When the (10$\bar{1}$0) face of CdZn$_2$Se$_3$ (P6$_3$mc) (slab thickness = 3.5 Å) is calculated with HSE06@PBE, the calculated band gap E$_g$ is 2.85 eV.
When the (100) surface of WTiO4 (Pmma) (5.9 Å film) is calculated with DFT-r2SCAN, the calculated band gap E$_g$ is 0.00 eV.